First-principles data

CrFeIr<sub>2</sub> (P2/m, monoclinic) by OFR2 (remark: doubtful) -> volume 12.6 Å³/atom
Ti3NbN (Pm-3m), on the lattice of Hf3NbN by DFT-PBEsol -> calculated band gap 0.00 eV
K<sub>2</sub>BaIrO<sub>5</sub> (Immm, orthorhombic) by SG4 -> density of states within about 0.2 eV of the Fermi level 0.712 states/eV per atom
KTlCdHfS<sub>4</sub> (I222, orthorhombic) by PET-OMat-S+D3(BJ) (machine-learned potential) (remark: without LO-TO splitting) -> top optical phonon 357 cm-1
BaAg<sub>2</sub>Si (P6<sub>3</sub>/mmc, hexagonal) by DFT-PBEsol -> density of states within about 0.2 eV of the Fermi level 0.436 states/eV per atom
ordered Rb<sub>0.25</sub>Li<sub>0.75</sub>TaO<sub>3</sub> (Im-3, cubic) by DFT-PBEsol -> lowest optical phonon at the zone centre (negative if imaginary) 47.05 cm⁻¹, mean electronic relative permittivity 5.669, long-wavelength refractive index (mean over directions) 2.381, birefringence (extraordinary less ordinary index) 0.000
ZrSiC<sub>2</sub> (Pmm2, orthorhombic) by DFT-r2SCAN -> energy of formation 0.37 eV/atom
B<sub>7</sub>As<sub>3</sub>Sb<sub>4</sub> (R3, rhombohedral), biaxially strained by -3.6% in the (0001) plane, cell otherwise fixed by DFT-PBEsol -> mean electron mass 0.34 m_e
C12H32N2Se9 (C2) by r²SCAN+D3(BJ) -> volume 12.7 Å³/atom
V5WRu4 (P4/mmm) by DFT-PBEsol -> density of states within about 0.2 eV of the Fermi level 1.201 states/eV per atom, shear modulus (Hill average) 107.5 GPa, Young's modulus (Hill average) 285.0 GPa, elastic constant C11 415.1 GPa, elastic constant C12 201.5 GPa, elastic constant C13 201.6 GPa
beta-Mg<sub>2</sub>SiO<sub>4</sub>, at a pressure of 10 GPa by DFT-r2SCAN -> longest distance from O to its first shell of neighbours 1.999 Å, change in volume -4.989 %
MnPt<sub>2</sub>Pd<sub>8</sub> (C2/m, monoclinic), ferromagnetic configuration by DFT-r2SCAN (remark: doubtful) -> energy of formation -0.17 eV/atom
MnSn<sub>4</sub> (Fmmm, orthorhombic) by DFT-PBEsol -> volume 23.8 Å³/atom
Y<sub>3</sub>Ir<sub>2</sub>AgIn<sub>3</sub> (P-62m, hexagonal), at a pressure of 2 GPa by DFT (LDA) -> density of states within about 0.2 eV of the Fermi level 0.650 states/eV per atom
Pb<sub>2</sub>LaNbO<sub>6</sub> (C2/m, monoclinic) by DFT-HSE06 -> calculated band gap 3.10 eV
NaAgI<sub>6</sub> (P-1, triclinic), under biaxial strain of +1.5% in the (001) plane by LC-ωPBE (remark: doubtful: it relaxed to a cell whose proportions differ from the given one's by over 8%) -> calculated band gap 5.44 eV
Ba<sub>2</sub>HfOS<sub>3</sub> (Immm, orthorhombic), under biaxial strain of -0.5% in the (001) plane by revTPSS -> calculated band gap 1.69 eV
Ti<sub>7</sub>GaN<sub>2</sub> (Fm-3m, cubic) by DFT-HSE06 -> calculated band gap 0.00 eV
UFe2P2 (P4/nmm), +0.5% isotropic strain within the (001) plane by DFT-PBEsol -> net moment 0.05 μB/atom
Ba3Sr3Ir3Al2Ga (Cm), +0.8% uniaxial strain along [010] by MACE-MPA-0 (machine-learned potential) -> energy relative to the unstrained cell 0.228 meV/atom, uniaxial stress, positive in tension 0.260 GPa
Nb<sub>2</sub>MoRu (P4/mmm, tetragonal) by MACE-MPA-0 (machine-learned potential) (remark: without LO-TO splitting) -> top optical phonon 254 cm-1
NaBe<sub>2</sub>Zn<sub>2</sub>P<sub>3</sub> (R3m, rhombohedral), R3m configuration, 67% heteroatomic pairs by PET-OMat-S+D3(BJ) (machine-learned potential) -> energy of formation -0.25 eV/atom
Cd<sub>2</sub>GaBiO<sub>6</sub> (R3, rhombohedral), constrained to the Mg<sub>2</sub>GaBiO<sub>6</sub> lattice by DFT-PBEsol -> mean distance to the nearest neighbour 1.969 Å, mean distance from the Cd site to its 6 nearest neighbours 2.277 Å
Sb<sub>3</sub>Ga<sub>3</sub>N<sub>5</sub>As (P3m1, trigonal), biaxially strained by +1% in the (0001) plane, cell otherwise fixed by r²SCAN+rVV10 -> density of states within about 0.4 eV of the Fermi level 0.212 states/eV per atom